Computed values

- single titanium adatom on copper (110) subjected to 3% in-plane biaxial compression: r²SCAN+rVV10 (remark: this method missed its lab check on metal adatoms; one such structure, met by chance) adsorption energy from the free atom, once it has entered or rearranged the surface -4.072 eV
- single Pd adatom on Si(100)-(2×1):H (1 H per Si dimer atom): r²SCAN+rVV10 (remark: this method missed its lab check on metal adatoms; one such structure, met by chance) adsorption energy from the free atom, once it has entered or rearranged the surface -4.065 eV